Simulation summary

crystal; symmetry; system; functional; remark; result
hexagonal NbSi₂ (niobium disilicide); P6₂22; isolated 0.66 nm thick (0001) slab, 3 ML, T = 300 K, I ∥ [101̄0]; PBEsol + non-self-consistent spin-orbit coupling on rescaled r²SCAN geometries; not checked against measurements; "ballistic conductance per width (Fermi level shifted by -0.2 eV) 5.14 G₀/nm; ballistic conductance per width (Fermi level shifted by -0.1 eV) 4.38 G₀/nm; ballistic conductance per width (Fermi level shifted by +0.1 eV) 4.93 G₀/nm; ballistic conductance per width (Fermi level shifted by +0.2 eV) 4.70 G₀/nm"
Al₂O₃ on (0001)-oriented Al₀.₂₅Ga₀.₇₅N; -; model's 16 N atoms bonded to two Al and two Ga in the Al0.25Ga0.75N in a stack; PBEsol on HSE06 geometries; "atoms' shifts narrowly missed their lab check; one small model of the interface; the glass has partly ordered"; "mean initial-state N 1s binding-energy shift (relative to the mean line inside the Al0.25Ga0.75N) -0.23 eV; lowest initial-state N 1s binding-energy shift (relative to the mean line inside the Al0.25Ga0.75N) -0.42 eV; highest initial-state N 1s binding-energy shift (relative to the mean line inside the Al0.25Ga0.75N) 0.03 eV"
polar orthorhombic (Pca21) HfO2 with uncompensated vacancies on 3.12% of the O sites; -; (111) film at +2% biaxial strain, Hf32O62 cell; r²SCAN+rVV10; -; "density 10.311 g/cm³; effective polar phonon frequency 293 cm-1"
CsCl-type IrAl(110)–F–CsCl-type IrAl(110) junction with 7.9 F atoms per nm²; -; stacking from bottom to top, close-packed rows parallel; LAK + Landauer transport; "the same calculation in r2SCAN missed its lab check on sharp joins of pure metals; an idealized interface; a lower structure may exist"; "specific resistance 14.1 fΩ m²; mean electron reflection probability 80.0 %; Landauer conductance per area 0.05654 ×10¹⁵ S/m²"